- monoclinic Cu7 In3 La2 [P2/m]: r2SCAN mean Bader charge (La) 1.44 e, mean Bader charge (Cu) -0.34 e, mean Bader charge (In) -0.18 e
- Zr2CoIr3Si4 [P-4m2]: r2SCAN mean Bader charge (Zr) 1.78 e, mean Bader charge (Co) -0.36 e, mean Bader charge (Ir) -2.64 e, mean Bader charge (Si) 1.18 e
- monoclinic Li1 Mn3 O12 P3 [C2/c]: r2SCAN+U mean Bader charge (Li) 0.93 e, mean Bader charge (Mn) 1.83 e, mean Bader charge (P) 3.88 e, mean Bader charge (O) -1.50 e
- tetragonal F1 In1 O3 Ra2 [P4/nmm]: r2SCAN mean Bader charge (Ra) 1.61 e, mean Bader charge (In) 1.88 e, mean Bader charge (O) -1.41 e, mean Bader charge (F) -0.89 e
- tetragonal Cu1 P3 Pd4 Y2 [P-4m2]: r2SCAN mean Bader charge (Y) 1.82 e, mean Bader charge (Pd) -0.48 e, mean Bader charge (Cu) 0.06 e, mean Bader charge (P) -0.59 e
- cubic Cu1 Ir1 Mg1 Sn1 [F-43m]: r2SCAN mean Bader charge (Mg) 1.62 e, mean Bader charge (Ir) -1.86 e, mean Bader charge (Cu) -0.18 e, mean Bader charge (Sn) 0.43 e
- tetragonal Ba1 K8 Se6 [I-42m]: r2SCAN+rVV10 mean Bader charge (K) 0.78 e, mean Bader charge (Ba) 1.37 e, mean Bader charge (Se) -1.26 e
- triclinic C30H32N2O8 [P-1]: r2SCAN+rVV10 mean Bader charge (C) 0.32 e, mean Bader charge (H) 0.08 e, mean Bader charge (O) -1.18 e, mean Bader charge (N) -1.37 e
- monoclinic As1 Ca1 H1 O4 [P2/c]: r2SCAN mean Bader charge (Ca) 1.67 e, mean Bader charge (H) 0.64 e, mean Bader charge (As) 2.83 e, mean Bader charge (O) -1.29 e
- tetragonal K3 P7 [P41]: r2SCAN+rVV10 mean Bader charge (K) 0.81 e, mean Bader charge (P) -0.35 e
- orthorhombic Al3 Ca2 Ge2 Mg1 Pt1 [Amm2]: r2SCAN mean Bader charge (Ca) 1.33 e, mean Bader charge (Mg) 1.60 e, mean Bader charge (Pt) -3.88 e, mean Bader charge (Al) 1.38 e, mean Bader charge (Ge) -2.26 e
- tetragonal Au1 Pt1 Rh1 Ti1 [I-4m2]: r2SCAN mean Bader charge (Ti) 1.62 e, mean Bader charge (Rh) -0.35 e, mean Bader charge (Pt) -0.76 e, mean Bader charge (Au) -0.51 e